Simulation summary

CrFeB8 (space group P2/m, No. 10) / DFT (r2SCAN) / formation energy per atom: -0.18 eV/atom
Na2InGaSe4 (space group I-42m) / DFT-LDA / formation energy per atom: -0.75 eV/atom
K2Li2SeTe (space group P4mm, No. 99) / DFT (r2SCAN) / formation energy per atom: -1.34 eV/atom
Al2Ga2SbAs3 (space group Pmm2, No. 25) / DFT (r2SCAN) / formation energy per atom: -0.44 eV/atom
LaCu2InO4 (space group P-3m1, No. 164) / vdW-DF-C09 / formation energy per atom: -1.80 eV/atom
BiSb3Nb4O16 (space group P1, No. 1) / MACE-MPA-0 (machine-learned potential) / formation energy per atom: -2.22 eV/atom
Ag2Ga2S3Te (space group P3m1, No. 156) / DFT-LDA / formation energy per atom: -0.12 eV/atom
Sn3Si7 (space group I-4m2) / vdW-DF-cx (remark: doubtful: it includes the strain energy of another functional's geometry) / formation energy per atom: 0.13 eV/atom
In4Al2AsP5 (space group P3m1, No. 156) / hybrid DFT (HSE06) / formation energy per atom: -0.43 eV/atom
GaSiS (space group R-3m) / SevenNet-l3i5 (machine-learned potential) (remark: doubtful: it includes the strain energy of another functional's geometry) / formation energy per atom: -0.41 eV/atom
Ti2GaO (space group R3m) / DFT (r2SCAN) / formation energy per atom: -1.59 eV/atom
K6S2Se (space group I4/mmm, No. 139) / PET-OMat-S (machine-learned potential) / formation energy per atom: -1.08 eV/atom
PdNiSb (space group F-43m, No. 216) / MS1 / formation energy per atom: -0.28 eV/atom
CdHgSTe (space group Cm) / DFT (PBEsol) / formation energy per atom: -0.31 eV/atom
Mg4SnSiO8 (space group F-43m, No. 216) / rSCAN (remark: doubtful: it includes the strain energy of another functional's geometry) / formation energy per atom: -2.72 eV/atom
AgCoP (space group P4/nmm, No. 129) / hybrid DFT (HSE06) / formation energy per atom: -0.07 eV/atom
Ba2AgAu4Sb3 (space group P-4m2, No. 115) / PBEsol+D3(BJ) / formation energy per atom: -0.59 eV/atom
HgMg4S5 (space group I-4m2) / SCAN+rVV10 / formation energy per atom: -1.39 eV/atom
K4HClBr2 (space group P2/m, No. 10) / TM (remark: doubtful: it includes the strain energy of another functional's geometry) / formation energy per atom: -1.52 eV/atom
TaV2C2 (space group R-3m) / r2SCAN+SOC / formation energy per atom: -0.64 eV/atom
CuAu5Ga2 (space group I4/mmm, No. 139) / DFT (r2SCAN) / formation energy per atom: -0.02 eV/atom
TaNbCr4C4N2 (space group Imm2, No. 44) / RPA@r2SCAN / formation energy per atom: -0.31 eV/atom
Ti3SSe3Te2 (space group P3m1, No. 156) / rVV10 / formation energy per atom: -0.99 eV/atom
Ti3NbAl2C2 (space group P3m1, No. 156) / PET-OMat-S (machine-learned potential) / formation energy per atom: -0.70 eV/atom